DFT results

At the r2SCAN level, Cl trapped at a vacancy of Ru in RuSi in Pm-3m (Cl next to 6 Si and 2 Ru) shows a shortest Cl-Si distance of 2.23 Å, a shortest Cl-Ru distance of 2.44 Å and a distance of Cl from the nearest ideal Ru site (a vacated one) of 0.72 Å.